Q: What does r²SCAN give for the C15 HfCr2 (110) surface (top layer Cr, then HfCr and, on the other side, top layer HfCr, then Cr)?
A: The mean surface energy is 2.20 J/m² and the mean tensile surface stress averaged over directions is 0.2 N/m.

Task: estimate the r²SCAN result for the (0001) surface of Sr3Al2NbO9 (P-3m1) (ending in Al over SrO3 and, on the other side, ending in SrO3 over Nb).
Answer: mean surface energy 1.94 J/m² and mean tensile surface stress averaged over directions -1.1 N/m

Q: What does r²SCAN give for the (10-10) surface of SrAlGe (P-6m2) (ending in Al over Ge and, on the other side, ending in Sr over Ge)?
A: The mean surface energy is 0.87 J/m² and the mean tensile surface stress averaged over directions is 1.3 N/m.

Task: estimate the r²SCAN result for the (001) surface of CaAu4Al8Si (P4mm) (ending in half a plane of Ca over Si and, on the other side, ending in half a plane of Ca over Au).
Answer: mean surface energy 1.16 J/m² and mean tensile surface stress averaged over directions 0.0 N/m

Task: estimate the r²SCAN result for the LaCrAsO (001) surface (P4/nmm) (top layer As, then 2 Cr and, on the other side, top layer La, then 2 O).
Answer: mean surface energy 1.24 J/m² and mean tensile surface stress averaged over directions -1.8 N/m

Task: estimate the r²SCAN result for the (110) surface of La3Os2O10 (C2/m) (ending in O over O and La and, on the other side, ending in La over O and O).
Answer: mean surface energy 1.22 J/m² and mean tensile surface stress averaged over directions 0.0 N/m

Task: estimate the r²SCAN result for the (001) surface of Sr2Mn3Sb2O2 (I4/mmm) (ending in half a plane of Sr over MnO2 and, on the other side, ending in half a plane of Sr over Sb).
Answer: mean surface energy 0.91 J/m² and mean tensile surface stress averaged over directions -0.1 N/m

Q: What does r2SCAN+U give for the Sr3CaMn2O8 (001) surface (P4mm) (top layer O, then Sr, MnO2 and Ca and, on the other side, top layer O, then Sr, MnO2 and Sr)?
A: The mean surface energy is 0.66 J/m² and the mean tensile surface stress averaged over directions is 1.5 N/m.

Q: What does r²SCAN give for the (001) surface of Sr2YRh4Sn3 (P-4m2) (ending in Sr over Sn and, on the other side, ending in Rh over YSn)?
A: The mean surface energy is 0.96 J/m² and the mean tensile surface stress averaged over directions is -0.2 N/m.

Q: What does r2SCAN+rVV10 give for the (001) surface of BiSn3Se6 (P21/m) (ending in Se over Sn and, on the other side, ending in SnSe over SnSe2)?
A: The mean surface energy is 0.27 J/m² and the mean tensile surface stress averaged over directions is 0.4 N/m.

Task: estimate the r²SCAN result for the Y3Ni6Ga2 (211) surface (Im-3m) (top layer 2 Y, then 2 Ni (out of 3 Ni) and 2 Ga and, on the other side, top layer Y, then Ni (out of 3 Ni) and Ni6Ga2).
Answer: mean surface energy 1.71 J/m² and mean tensile surface stress averaged over directions 0.8 N/m

Task: estimate the r²SCAN result for the AlTi4N3 MAX phase (10-11) surface (top layer AlTi, then N and, on the other side, top layer Ti, then TiN).
Answer: mean surface energy 2.82 J/m² and mean tensile surface stress averaged over directions 0.9 N/m

Task: estimate the r²SCAN result for the YGe2 (010) surface (Cmcm) (top layer Ge, then Ge and, on the other side, top layer Y, then Ge).
Answer: mean surface energy 1.38 J/m² and mean tensile surface stress averaged over directions 0.1 N/m

Task: estimate the r²SCAN result for the ZrFe5P3 (101) surface (Pnma) (top layer P, then Fe and ZrP and, on the other side, top layer ZrFe, then FeP).
Answer: mean surface energy 1.93 J/m² and mean tensile surface stress averaged over directions -0.2 N/m

Q: What does r²SCAN give for the (213) surface of Nd10Au3As8O10 (I4/m) (ending in Au over As and, on the other side, ending in As over As and 5 O)?
A: The mean surface energy is 0.84 J/m² and the mean tensile surface stress averaged over directions is 1.5 N/m.

Task: estimate the r²SCAN result for the ZrFe6Ge4 (10-11) surface (R-3m) (top layer Zr, then Fe and, on the other side, top layer Fe, then Ge).
Answer: mean surface energy 1.64 J/m² and mean tensile surface stress averaged over directions 1.9 N/m

Task: estimate the r²SCAN result for the Sr2Ti2O5 (100) surface (P4/mmm) (top layer Sr2O2, then Ti2O3 and, on the other side, top layer Ti2O3, then Sr2O2).
Answer: mean surface energy 1.20 J/m² and mean tensile surface stress averaged over directions 1.9 N/m

Task: estimate the r²SCAN result for the Mn3FeSi4 (11-20) surface (R3) (top layer Si, then MnSi and, on the other side, top layer Si, then FeSi).
Answer: mean surface energy 1.78 J/m² and mean tensile surface stress averaged over directions 1.2 N/m

Task: estimate the r²SCAN result for the Ag2CuGeS4 (101) surface (I-4) (top layer a half layer of Ag, then S and Cu and, on the other side, top layer a half layer of Ag, then S).
Answer: mean surface energy 0.41 J/m² and mean tensile surface stress averaged over directions -0.1 N/m

Q: What does r²SCAN give for the (010) surface of Sc4Sb3Se (Cmmm) (ending in Sc2Sb2 over Sc2SbSe and, on the other side, ending in Sc2SbSe over Sc2Sb2)?
A: The mean surface energy is 0.56 J/m² and the mean tensile surface stress averaged over directions is 1.5 N/m.

Q: What does r²SCAN give for the MnCoGe (0001) surface (P3m1) (top layer Ge, then Co, Mn and Ge and, on the other side, top layer Mn, then Co)?
A: The mean surface energy is 1.42 J/m² and the mean tensile surface stress averaged over directions is 1.3 N/m.

Task: estimate the r²SCAN result for the (10-10) surface of TaWIr6 (P-6m2) (ending in 2 Ir over TaIr and, on the other side, ending in 2 Ir over WIr).
Answer: mean surface energy 3.07 J/m² and mean tensile surface stress averaged over directions 3.3 N/m

Task: estimate the r²SCAN result for the UPtAl (0001) surface (P-62m) (top layer Pt2Al3, then U3Pt and, on the other side, top layer U3Pt, then Pt2Al3).
Answer: mean surface energy 1.73 J/m² and mean tensile surface stress averaged over directions 2.0 N/m

Q: What does r²SCAN give for the L12 Cu3Zn (100) surface (top layer CuZn, then 2 Cu and, on the other side, top layer 2 Cu, then CuZn)?
A: The mean surface energy is 1.62 J/m² and the mean tensile surface stress averaged over directions is 1.3 N/m.